Calculations on the reaction MoCl5 → MoCl4* + Cl* (dissociative adsorption) on adsorbate-free Si(100) reconstructed p(2×2) with buckled dimers (surface supercell of 1.18 nm²) with HSE06-D3(BJ)//r2SCAN+rVV10 (remark: not checked against measurements; an electron probably moves on adsorption; the surface has already gained unpaired spins) yield an adsorption energy before reaction (negative if bound) of -5.22 eV.